First-principles data

formula & space group & functional & average volume per atom [A^3/atom] \\
\hline
ordered Hf0.5Zr0.5C & R-3m, No. 166 & DFT-PBEsol & 12 \\